DFT results

Calculations on N substituting for O near the a-Al₂O₃/a-In₃GaZn₂O₈ interface (0.1 Å into the amorphous In3GaZn2O8 from interface 1) with HISS (remark: one site in one model; a metastable level in HSE06; the same calculation in HSE06 missed its lab check) yield an ε(+1/0) − E_VBM, a-In₃GaZn₂O₈ of 1.91 eV.
Calculations on Si substituting for Hf near the a-HfO₂/a-In₃GaZn₂O₈ interface (2.5 Å into the amorphous HfO2 from interface 1, at a site bonded to 8 O) with HSE06 (remark: one site in one model; a metastable level; not converged with the cell's size; this method missed its lab check) yield an ε(+1/0) − E_VBM, a-In₃GaZn₂O₈ of 0.74 eV, a CTL (+1/0) depth below the a-In₃GaZn₂O₈ CBM of 1.52 eV, an ε(+1/0) − E_VBM, a-HfO₂ of 1.18 eV and a CTL (+1/0) depth below the a-HfO₂ CBM of 4.37 eV.